Gd2Mo2C3 (C2/m) by r²SCAN → bulk modulus 158 GPa
ErCuSn (P63/mmc) by r²SCAN → bulk modulus 84 GPa
Rh₂MoO₆ (P4₂/mnm, No. 136) by r²SCAN → bulk modulus 252 GPa
ZrNb₂Sb (Cmcm, No. 63) by r²SCAN → bulk modulus 146 GPa
Fe₃Co₃Si₂ (R3m, No. 160) by r²SCAN → bulk modulus 241 GPa
lutetium tungstate (C2/c, No. 15) by r²SCAN → bulk modulus 87 GPa
C₁₂H₂₈Br₁₂Cu₆N₄Pb (R-3, No. 148) by r²SCAN+rVV10 → bulk modulus 23 GPa
ScCo4Sn6 (I-42m) by r²SCAN → bulk modulus 114 GPa
Ba5Eu8Zn4O21 (I4/m) by r²SCAN → bulk modulus 121 GPa
FeCr₂Ti₃(PO₄)₆ (P1, No. 1) by r²SCAN+U → bulk modulus 123 GPa
YMn₂AlO₂(BO₃)₂ (Pc, No. 7) by r²SCAN+U → bulk modulus 140 GPa
Co₃MnSe₄ (P-43m, No. 215) by r²SCAN → bulk modulus 32 GPa